First-principles data

formula & space group & method & ⟨ε$_2$^inter⟩ (800–2500 nm) \\
\hline
ordered ZrTe$_{0.5}$Se$_{0.5}$ & No. 99 & DFT (r2SCAN) & 22 \\